First-principles data

With hybrid DFT (HSE06), we obtain for intermetallic VW [No. 221] a HSE06 bulk modulus of 270 GPa, a shear modulus (HSE06) of 30 GPa and a Young's modulus E from the HSE06 hybrid functional of 88 GPa.